DFT results

When Ta₂W₅Mo₅ intermetallic [C2/m] is calculated with r2SCAN meta-GGA, the ΔH_f is -0.1 eV per atom.